Ti₄Ir₂Zn₃ (C2/m)
functional: r²SCAN
resistivity × MFP, worst axis: 23.1 ×10⁻¹⁶ Ω m²

Sr₂Ni₂Au (Immm)
functional: r²SCAN
resistivity × MFP, worst axis: 29.7 ×10⁻¹⁶ Ω m²
transport spin polarization Pt: 8 %

NiIrAu (P4/nmm)
functional: r²SCAN
resistivity × MFP, worst axis: 19.0 ×10⁻¹⁶ Ω m²

BaAgAu (P-6m2)
functional: r²SCAN
resistivity × MFP, worst axis: 37.7 ×10⁻¹⁶ Ω m²

CaLa₂Ni₆Pt₃ (R3̄m)
functional: r²SCAN
resistivity × MFP, worst axis: 27.4 ×10⁻¹⁶ Ω m²
transport spin polarization Pt: -7 %

Sc₃Rh₂Ir (P3̄m1)
functional: r²SCAN
resistivity × MFP, worst axis: 19.8 ×10⁻¹⁶ Ω m²

YPtAs (P6₃/mmc)
functional: r²SCAN
resistivity × MFP, worst axis: 42.3 ×10⁻¹⁶ Ω m²

Ba2Pd2Pt (Immm)
functional: r²SCAN
resistivity × MFP, worst axis: 94.4 ×10⁻¹⁶ Ω m²

La₂ScPd₉ (P4/mmm)
functional: r²SCAN
resistivity × MFP, worst axis: 36.6 ×10⁻¹⁶ Ω m²

Sr2Ir4InGe3 (P-4m2)
functional: r²SCAN
resistivity × MFP, worst axis: 36.2 ×10⁻¹⁶ Ω m²

Sc₂Ni₃Zn₂ (R3̄m)
functional: r²SCAN
resistivity × MFP, worst axis: 16.3 ×10⁻¹⁶ Ω m²

BaScSe₂ (R3̄m)
functional: r2SCAN+rVV10
resistivity × MFP, worst axis: 20.8 ×10⁻¹⁶ Ω m²